Simulation summary

ZrTiCSb in P-6m2 | r2SCAN | Fermi-level DOS projected onto Zr 4d orbitals (per eV per Zr atom): 0.58 | Fermi-level DOS projected onto Ti 3d orbitals (per eV per Ti atom): 0.97 | Fermi-level DOS projected onto C 2p orbitals (per eV per C atom): 0.089 | Fermi-level DOS projected onto Sb 5s orbitals (per eV per Sb atom): 0.024 | Fermi-level DOS projected onto Sb 5p orbitals (per eV per Sb atom): 0.54
Zr2Rh2In3 in C2/m | r2SCAN | Fermi-level DOS projected onto Zr 4d orbitals (per eV per Zr atom): 0.87 | Fermi-level DOS projected onto Rh 4d orbitals (per eV per Rh atom): 0.36 | Fermi-level DOS projected onto In 5s orbitals (per eV per In atom): 0.024 | Fermi-level DOS projected onto In 5p orbitals (per eV per In atom): 0.32
Ti4Nb2In3N3 in C2/c | r2SCAN | Fermi-level DOS projected onto Ti 3d orbitals (per eV per Ti atom): 0.85 | Fermi-level DOS projected onto Nb 4d orbitals (per eV per Nb atom): 0.86 | Fermi-level DOS projected onto In 5s orbitals (per eV per In atom): 0.013 | Fermi-level DOS projected onto In 5p orbitals (per eV per In atom): 0.14 | Fermi-level DOS projected onto N 2p orbitals (per eV per N atom): 0.067
Zr3InS in Cmcm | r2SCAN | Fermi-level DOS projected onto Zr 4d orbitals (per eV per Zr atom): 0.82 | Fermi-level DOS projected onto In 5s orbitals (per eV per In atom): 0.020 | Fermi-level DOS projected onto In 5p orbitals (per eV per In atom): 0.17 | Fermi-level DOS projected onto S 3p orbitals (per eV per S atom): 0.049
Co2Pd9Au in P4/mmm | r2SCAN | Fermi-level DOS projected onto Co 3d orbitals (per eV per Co atom): 0.85 | Fermi-level DOS projected onto Pd 4d orbitals (per eV per Pd atom): 0.88 | Fermi-level DOS projected onto Au 5d orbitals (per eV per Au atom): 0.23
Co2Rh9Ir in P4/mmm | r2SCAN | Fermi-level DOS projected onto Co 3d orbitals (per eV per Co atom): 0.85 | Fermi-level DOS projected onto Rh 4d orbitals (per eV per Rh atom): 0.89 | Fermi-level DOS projected onto Ir 5d orbitals (per eV per Ir atom): 1.07
LiSr2Pt4Ge3 in P-4m2 | r2SCAN | Fermi-level DOS projected onto Sr 4d orbitals (per eV per Sr atom): 0.39 | Fermi-level DOS projected onto Pt 5d orbitals (per eV per Pt atom): 0.38 | Fermi-level DOS projected onto Ge 4s orbitals (per eV per Ge atom): 0.050 | Fermi-level DOS projected onto Ge 4p orbitals (per eV per Ge atom): 0.58
MgCuSn in P-62m | r2SCAN | Fermi-level DOS projected onto Cu 3d orbitals (per eV per Cu atom): 0.063 | Fermi-level DOS projected onto Sn 5s orbitals (per eV per Sn atom): 0.052 | Fermi-level DOS projected onto Sn 5p orbitals (per eV per Sn atom): 0.45